[r2SCAN on r2SCAN+rVV10 geometries] clean NiSi(010) surface (indexed in Pnma with b as the shortest axis), N atom (bonded to 2 C and Hf) of intact adsorbed Hf(NEtMe)4, coverage 0.44 per nm² (remark: the thin slab distorts; the surface is metastable, as it has a lower form; a charge-transfer final state, so the main line may lie higher): Bader charge of N (with the core hole, counting its charge) = -1.18 e, adsorbate's gain of Bader electrons with the core hole (which overstates the charge transfer) = 0.61
[r²SCAN] GaN, P_{N}–Be_{Ga} pair, charge +1: Bader charge of N (one atom 1.5 Å from the defect's centre) = -1.73 e, Bader charge of N (mean over 2 atoms 2.2 Å from the defect's centre) = -1.78 e, Bader charge of Ga (one atom 2.8 Å from the defect's centre) = 1.48 e, Bader charge of Ga (mean over 2 atoms 3.0 Å from the defect's centre) = 1.44 e, Bader charge of Ga (mean over 2 atoms 3.1 Å from the defect's centre) = 1.60 e, Bader charge of N (one atom 3.2 Å from the defect's centre) = -1.60 e
[r2SCAN on r2SCAN+rVV10 geometries] (101̄0) face of beta-Si₃N₄ bearing 4.5 NH₂ and 4.5 NH species per square nanometre, surface N atom (bonded to 2 H and Si, and to Al of the adsorbate; donating an H bond to N; level with the adsorbate-free surface's top heavy atom; one of 2 alike) beside intact adsorbed AlCl3, coverage 0.76 per nm²: Bader charge of N (ground state) = -1.75 e, Bader charge of N (with the core hole, counting its charge) = -1.51 e
[r²SCAN] wurtzite AlN [P63mc], Mg on Al's site next to Sc on Al's site, charge -1: Bader charge of N (one atom 1.3 Å from the defect's centre) = -2.20 e, Bader charge of N (one atom 2.0 Å from the defect's centre) = -2.37 e, Bader charge of N (mean over 2 atoms 2.6 Å from the defect's centre) = -2.26 e, Bader charge of Al (mean over 2 atoms 2.7 Å from the defect's centre) = 2.40 e, Bader charge of N (mean over 2 atoms 3.1 Å from the defect's centre) = -2.37 e, Bader charge of N (one atom 3.4 Å from the defect's centre) = -2.27 e